Simulation summary

| crystal | symmetry | case | method | remark | result |
|---|---|---|---|---|---|
| zinc-blende Si$_{0.5}$Ge$_{0.5}$ | F-43m | Au on the Si site ($\mathrm{Au_{Si}}$), chemically ordered alloy, defect charge 0, total spin 1/2, approximate point group Cs | DD-PBE0 on HSE06 geometries | not the lowest state that a search found; the ground state is unsure; sensitive to the k-mesh | sum of Au atomic spin populations 0.15 electrons; sum of Ge atomic spin populations 0.55 electrons; sum of Si atomic spin populations 0.30 electrons |
| β-gallium oxide | C2/m | Au on the Ga site ($\mathrm{Au_{Ga}}$), S = 1/2 center of charge +1 and roughly C1 symmetry, on the Ga site coordinated by 6 O at 2.00 Å on average | HSE | - | sum of Au atomic spin populations 0.39 electrons; sum of Ga atomic spin populations 0.00 electrons; sum of O atomic spin populations 0.61 electrons |
| diamond cubic silicon | Fd-3m | defect pair of the Fe interstitial and a substitutional Au atom ($\mathrm{Fe_{i}}$–$\mathrm{Au_{Si}}$), Q = 0, S = 3/2, point group ~Cs | DD-PBE0 on HSE06 geometries | - | sum of Au atomic spin populations 0.01 electrons; sum of Fe atomic spin populations 2.52 electrons; sum of Si atomic spin populations 0.47 electrons |